Calculated properties

## amorphous InGaZnO4 cooled from the melt at 3 K/ps, O atom (neighbours Zn at 1.99 Å (which has 4 O), Zn at 2.00 Å (4 O), Ga at 2.06 Å (5 O), In at 2.25 Å (5 O); 2.3 Å from the defect) at an O vacancy (charge +2; the missing O was bonded to 1 In, 1 Ga and 2 Zn; nearest metals Zn at 1.8 Å, Zn at 1.8 Å, Ga at 2.7 Å, In at 3.0 Å and Zn at 3.0 Å), spectrum broadened by 1 eV, photon energies calibrated using the experimental ZnO peak
r2SCAN with half a core hole results
remark: such values missed their lab check; a learned potential made the glass; includes a lasting rearrangement of the glass
leading-edge position of the O K-edge XAS at σ_abs = 0.25 Mb: 531.61 eV
center of gravity of the O K-edge absorption from 528 to 548 eV: 538.59 eV
position of the 1st of 4 absorption peaks at the O K edge: 533.9 eV
energy of the 2nd of 4 maxima in the oxygen K-edge X-ray absorption spectrum: 536.5 eV
hν at O K-edge XAS peak 3 of 4: 540.3 eV
O K-edge XAS peak position (4th of 4 peaks): 547.3 eV